Calculated properties

We ran DFT (r2SCAN) on the (001) surface of ZnSeO3 in Pbca (ending in O over Zn) and found that its displacement of surface oxygen atoms away from the middle of the slab is -0.06 Å.
We ran DFT (r2SCAN) on the (110) facet of cubic GaV₄Se₈ (outermost layer Se, subsurface Se and V) and found that its displacement of surface selenium atoms away from the middle of the slab is 0.12 Å.
When the (101̄4) facet of rhombohedral MnSnF₆ (manganese tin fluoride) in R3̄ (outermost layer F, subsurface F) is calculated with r2SCAN+U, the displacement of surface fluorine atoms away from the middle of the slab is 0.02 Å.
We ran DFT (r2SCAN) on the (110) facet of monoclinic Ba₄Sn₂O (barium tin oxide) in P2₁/m (outermost layer Ba, subsurface Ba and Sn) and found that its displacement of surface barium atoms away from the middle of the slab is -0.26 Å.
We ran DFT (r2SCAN) on the (21̄0) facet of triclinic Li₂CuW₂O₈ (lithium copper tungsten oxide) in P1̄ (outermost layer O (out of CuO₄), subsurface LiO₂, W, CuO₃ (out of CuO₄) and W) and found that its displacement of surface oxygen atoms away from the middle of the slab is -0.18 Å.
When the (110) facet of monoclinic La₂O(CN₂)₂ in C2/c (outermost layer N, subsurface C) is calculated with DFT (r2SCAN), the displacement of surface nitrogen atoms away from the middle of the slab is -0.17 Å.
We ran DFT (r2SCAN) on the (101) facet of tetragonal NaMgAs (sodium magnesium arsenide) in P4/nmm (outermost layer Na, subsurface Mg) and found that its displacement of surface sodium atoms away from the middle of the slab is -0.35 Å.
We ran DFT (r2SCAN) on the (100) facet of orthorhombic Yb-Pd-Al compound YbPdAl in Pnma (outermost layer Yb, subsurface Al) and found that its displacement of surface ytterbium atoms away from the middle of the slab is -0.08 Å.